1. amorphous GaZnO_x (Ga/Zn = 1/5), O atom (of a hydroxyl; neighbours Zn at 2.00 Å (which has 4 O), Zn at 2.11 Å (4 O), Zn at 2.14 Å (4 O); H at 0.972 Å; 0.97 Å from the defect) at interstitial H (charge +1; as a hydroxyl; nearest metals Zn at 2.4 Å, Zn at 2.5 Å, Zn at 2.5 Å, Zn at 2.6 Å and Zn at 2.6 Å), broadening = 1 eV, energy calibrated to expt. ZnO peak: r2SCAN with a full core hole (remark: such values missed their lab check; a learned potential made the glass) X-ray absorption onset E_onset at the O K edge (0.25 Mb criterion) 533.56 eV, intensity-weighted mean energy of the O K-edge absorption (528–548 eV) 539.24 eV, position of the 1st of 3 absorption peaks at the O K edge 535.0 eV, position of the 2nd of 3 oxygen K-edge absorption peaks 538.8 eV, energy of the 3rd of 3 peaks in the O K-edge XAS spectrum 545.0 eV
2. SiO2(101) (α-cristobalite, 4.9 single silanols/nm²), band of the skeletal bend at N bonded to two C and Hf (mixed with the skeletal bend at Hf bonded to three N and two O; the 2nd highest in wavenumber of 3 such; 2 modes per cell) at the reacting site after the step O-H* + Hf(NEt2)4 → O-Hf(NEt2)3* + HNEt2, cell area 1.6 nm²: GGA-PBEsol (remark: not checked against measurements; the product may have lower forms; less sure, as it couples to atoms that were held) infrared intensity per cell for polarization perpendicular to the surface 19 km/mol
3. Ti-for-Si substitution in the near-interface region of SiO2 on polar-oriented 4H-SiC, C-coordinated site (CN = 4) in 4H-SiC, d = 1.3 Å from interface 2, (000-1) C face in contact with SiO2: HSE (remark: one site in one model) defect effective U parameter centered on charge state 0 2.85 eV
4. amorphous In-Ga-Zn oxide (In:Ga:Zn = 2:1:3), Zn atom (bonded to 4 O; 3.24 Å from the defect) at interstitial H (charge -1; as a hydroxyl; nearest metals Ga at 2.3 Å, Zn at 2.6 Å, Ga at 2.6 Å, In at 2.8 Å and In at 2.8 Å): r²SCAN (remark: not checked against measurements; a learned potential made the glass; metals trap two of the electrons, and in HSE06 such forms are almost never as stable as charge +1; includes a lasting rearrangement of the glass; without the cell's charged background, about 0.2 eV higher per unit of positive charge; with the core hole its sign may differ) initial-state ΔBE(Zn 1s) vs. the Zn mean in the defect-free film -0.09 eV, Zn 1s binding energy shift without final-state effects, relative to the same atom in the absence of the defect 0.07 eV
5. bare Rh(111) surface, Ti atom (bonded to 4 Br, and to 4 Rh of the surface) of intact adsorbed TiBr4, surface concentration Γ = 1.01 nm⁻²: r2SCAN+rVV10 (remark: partly dissociated, with a bond stretched by over 18%) shortest Ti–Br bond length 2.53 Å, maximum bond distance r_max(Ti–Br) 2.86 Å, closest Ti–Rh contact distance to the surface 2.18 Å, d_max(Ti–Rh_surf) 3.05 Å, height relative to the topmost heavy atom of the surface before adsorption 1.9 Å
6. antipolar o-Hf0.5Zr0.5O2 (Pbca) with 6.25% of cation sites occupied by La and 6.25% by Ta, epitaxially strained to the (001) plane of the polar phase at -2% biaxial strain, in its own lowest-energy orientation, single Hf14Zr14La2Ta2O64 SQS: DFT-LDA (remark: not checked against measurements) pseudocubic lattice parameter, shortest axis 4.934 Å, intermediate edge length of the pseudocubic cell 5.112 Å, length of the longest pseudocubic cell edge 5.217 Å
7. c-In2O3, zinc-gallium pair (Zn_In–Ga_In), charge 0, spin 1/2, on the In site with 6 O at a mean 2.18 Å and the In site with 6 O at a mean 2.19 Å, about C1 symmetry, nucleus: In with 6 O at 2.13 to 2.27 Å, 4.83 Å from the atom with the most spin: PBEsol on HSE06 geometries (remark: a lower, rearranged state exists) Voronoi atomic spin population ρ 0.002 electrons
8. amorphous Mo54Si36N10 (a-Mo54Si36N10), melt-quenched, static structure: LDA + Kubo-Greenwood on PBEsol geometries (remark: the same calculation in r2SCAN missed its lab check on glasses; quenched so fast that a real film may be bonded otherwise; a learned potential made the glass) zero-temperature resistivity 175 uOhm cm
9. reactant complex of the gas-phase ligand exchange Hf(N(CH3)2)4 + SiH2Cl2 → Hf(N(CH3)2)3Cl + SiH2ClN(CH3)2, spin multiplicity 1: ωB97X-D3(BJ) ΔS with respect to the free reactants at 298 K and 1 bar -218.4 J/(mol K), r(Hf–Si) for the extra bond linking the two reactants 2.93 Å, Mayer bond order (MBO) of the additional Hf–Si bond linking the reactants 0.19, r(Hf–H) for the extra bond linking the two reactants 2.06 Å, Mayer bond order (MBO) of the additional Hf–H bond linking the reactants 0.34, Σq_Hirshfeld (atoms of reactant 1) 0.14 e
10. layered hexagonal (held flat) AlN with Zr on 6.25% of the cation sites and compensating vacancies on 2.08% of the cation sites, clamped to the wurtzite phase's (0001) plane at -3% biaxial strain, one quasi-random Al44Zr3N48 cell: HSE06 on r2SCAN+rVV10 geometries (remark: this method missed its lab check) calculated band gap (counting any defect levels) 3.7 eV
11. vacancy-compensated Sr-doped Hf0.5Zr0.5O2 in the antipolar Pbca structure, 3.12% Sr on cation sites, 1.56% V_O on O sites, epitaxially strained to the (111) plane of the polar phase at +1% biaxial strain, in its own lowest-energy orientation, single Zr16Hf15SrO63 SQS: r2SCAN+rVV10 effective coordination number (ECN) of O 3.4, average bond length l_av of O 2.145 Å
12. otherwise clean AlAs(110), reaction PHC(CH3)3* → PH* + H* + CH2C(CH3)2(g) (β-hydride elimination; the group's β H atom goes to a surface As atom that is bonded to its site) at two bonded surface atoms (Al-PHC(CH3)3 and As-H), 1.36 nm² cell: rev-vdW-DF2//r2SCAN+rVV10 (remark: not checked against measurements) reaction energy to the separated products 2.69 eV, reaction energy ΔE before by-product desorption, products adsorbed 2.43 eV, desorption energy of the gas-phase product 0.25 eV
13. reaction Ru(acac)2(CO)2* → Ru(CH3C(O)CC(CH3)O)(acac)(CO)2* + H* on Al-terminated RuAl(100), acac: acetylacetonate: harmonic transition-state theory on optB88-vdW//rev-vdW-DF2 (remark: the same calculation in rev-vdW-DF2 missed its lab check on barriers; the barrier may be far too high, as the path may not begin at the reactant's lowest pose) log10 of the forward rate coefficient in s⁻¹ at 200 °C -2.5, log10 of the forward rate coefficient in s⁻¹ at 300 °C 0.0, log10 of the forward rate coefficient in s⁻¹ at 400 °C 1.8
14. InAl3As4 (P-43m, #215), iridium substituting for indium (Ir_In), ordered alloy, chemical potentials referenced to the elemental phases: HSE (remark: a hybrid suits this metal reservoir poorly; not checked against measurements) formation energy with the Fermi level at midgap 2.37 eV, most stable charge state with the Fermi level at midgap 0.00 e, formation energy in the +2 charge state with the Fermi level at the valence band maximum 1.41 eV, formation energy in the +1 charge state with the Fermi level at the valence band maximum 1.60 eV, formation energy in the 0 charge state with the Fermi level at the valence band maximum 2.37 eV, formation energy in the -1 charge state with the Fermi level at the valence band maximum 3.50 eV
15. amorphous In-Zn oxide (In:Zn = 1:3), In atom (neighbours O at 2.09, 2.09, 2.11, 2.17 and 2.43 Å; nearest metal Zn at 2.83 Å; 4.85 Å from the defect) at an O vacancy holding one H (charge 0; as H on metal; the missing O was bonded to 4 Zn; nearest metals Zn at 1.9 Å, Zn at 2.1 Å, Zn at 2.1 Å, Zn at 2.7 Å and Zn at 3.3 Å): r²SCAN (remark: not checked against measurements; a learned potential made the glass; the structure isn't a minimum in HSE06; it may ionize in a larger cell; this method's Ga and In couplings were 30 to 70% too small in two measured radicals; the isotropic part lacks core polarization; this form is never the stable one in HSE06) isotropic hyperfine constant A_iso of ¹¹⁵In 120 MHz, A_min(¹¹⁵In) (hyperfine principal value of smallest magnitude) 119 MHz, A_mid(¹¹⁵In) (hyperfine principal value of intermediate magnitude) 119 MHz, ¹¹⁵In HFCC (largest-magnitude principal component) 122 MHz
16. bare β-Mo2N-type tetragonal W2N(001), ordered monolayer of the amine C18H39N (R-NH2 → RNH2*, R = octadecyl), Γ = 3.64 molecules nm⁻², 2/cell: rev-vdW-DF2 (remark: this kind of calculation missed its lab check) film thickness from the topmost atom of the uncoated substrate to the topmost atom of the monolayer, ignoring hydrogen 16.2 Å